HSE06-D3(BJ)//r2SCAN+rVV10 run on (111) surface of silicon with one H atop every top-layer Si atom, etch step (*Si)2Si(OH)2 + H2O(g) + NH3(g) → (*Si)Si(OH)3 + *SiH + NH3(g) (H2O breaking the Si-Si back bond, with NH3 as the proton's relay; once the site has reacted with 1 H2O), 1.15 nm² cell (remark: not checked against measurements) finished: ΔEco-ads of the two molecules prior to reaction (negative means binding) = -0.98 eV, energy change of reaction, separated reactants to products after desorption = -0.63 eV, energy of the adsorbed products relative to the separated reactants, before desorption = -1.21 eV, reaction energy of the product desorption step = 0.58 eV
r2SCAN+rVV10 run on α-cristobalite SiO2(101) with 4.9 single Si-OH groups per nm², reaction O-InMe2* + H2O + H2O → O-InMe(OH)* + CH4 + H2O (co-reactant's ligand exchange; following O-H* + InMe3 → O-InMe2* + CH4; the grafted In is bonded to one O and one OH of the surface), 1.63 nm² cell (remark: not checked against measurements) finished: joint adsorption energy of the two molecules in the pre-reaction state, bound if negative = -1.41 eV, energy change on going from the separated reactants to the separated products = -0.79 eV, reaction energy for the lowest-energy site found, between separated reactants and separated products = -0.97 eV, E(adsorbed products) − E(separated reactants), before desorption = -2.06 eV, energy change on desorption of both gaseous reaction products = 1.26 eV